r2SCAN+rVV10 run on La4BiSb2As in P2/m, no. 10 finished: quadrupole coupling size (As) = 3.47 MHz, highest NQR line (As) = 1.75 MHz
r2SCAN+rVV10 run on vulcanite CuTe in Pmmn, no. 59 finished: absorption of a small sphere in water (400 to 700 nm) = 19 μm²/μm³, absorption of a small sphere in water (700 to 1350 nm) = 9.0 μm²/μm³
r2SCAN+rVV10 run on ZrTi2Te4 in C2/m finished: resistivity times mean free path along worst axis = 75.5 ×10⁻¹⁶ Ω m², spin polarisation of current = 7 %
r2SCAN+rVV10 shifted to the HSE06 gap run on Cs2PtBr4 in P4/mmm, no. 123 finished: refractive index at long wavelengths = 1.77, electronic permittivity = 3.15, refractive index at 589 nm = 1.82, birefringence at long wavelengths = 0.169, birefringence at 589 nm = 0.194, Abbe number = 26
r2SCAN+U shifted to the HSE06 gap run on NdNiB5O10 in P21/c, no. 14 (remark: 4f levels left out) finished: onset of direct absorption at 1 per μm = 5.34 eV, calculated onset above band gap = 0.15 eV, onset of direct absorption at 10 per μm = 8.32 eV, direct absorption at 589 nm = 0.00 per μm, efficiency of an ideal solar cell 0.5 μm thick by direct absorption = 0.0 %
r2SCAN meta-GGA run on Mg2IrAl3 in P63/mmc, no. 194 (remark: metallic, and in good metals electrons carry most of the heat) finished: electronic thermal conductivity by Wiedemann Franz at 300 K = 29 W/(m K), bulk over shear modulus = 1.78, longitudinal sound speed = 5.94 km/s, transverse sound speed = 3.36 km/s, mean sound speed = 3.74 km/s, Debye temperature = 436 K, minimum lattice thermal conductivity = 1.1 W/(m K)
r2SCAN meta-GGA run on IrSi64 in P-43m, no. 215 finished: states at the Fermi level = 0.12 per eV per atom
r2SCAN+U+rVV10 shifted to the HSE06 gap run on Mn2IBrCl2 in R3m, no. 160 finished: refractive index at long wavelengths = 1.96, electronic permittivity = 3.86, refractive index at 589 nm = 2.02, birefringence at long wavelengths = 0.062, birefringence at 589 nm = 0.072, Abbe number = 27
r2SCAN meta-GGA run on Y3ZnSn2 in Pnma, no. 62 finished: magnetisation = 0.027 T, spin polarisation at Fermi level = 23 %
r2SCAN meta-GGA run on ScMgAu2 in Fm-3m, no. 225 finished: colour CIELAB (L*) = 77, colour CIELAB (a*) = 6, colour CIELAB (b*) = 12, colour CIELAB (C*) = 13
r2SCAN meta-GGA run on Sc2SbSe in P-6m2, no. 187 finished: energy of formation = -1.45 eV/atom
r2SCAN+rVV10 run on Si2H2S3 in P-421c, no. 114 finished: mean electron mass = 0.97 m_e
r2SCAN+rVV10 run on Rb2TlCu2Cl6 in P-1, no. 2 finished: energy of formation = -1.37 eV/atom
r2SCAN meta-GGA run on BaAlSi in P-6m2, no. 187 finished: interband ε2 (3 eV) = 13, interband ε2 (5 eV) = 8.3
r2SCAN+U run on Ni5FeO4(BO3)2 in Pmc21, no. 26 finished: mean electron mass = 2.00 m_e
r2SCAN meta-GGA run on SrAg2In2 in I4/mmm, no. 139 finished: mean Bader basin volume (Sr) = 21.7 Å³, mean Bader basin volume (Ag) = 26.3 Å³, mean Bader basin volume (In) = 27.7 Å³